Computed values

- gaseous Al(SiMe3)Cl2, name: dichloro(trimethylsilyl)aluminium: ωB97X-D3(BJ) Hirshfeld charge on the Al atom 0.42 e, Hirshfeld charge on the trimethylsilyl ligand 0.03 e, Hirshfeld charge on each Cl atom -0.22 e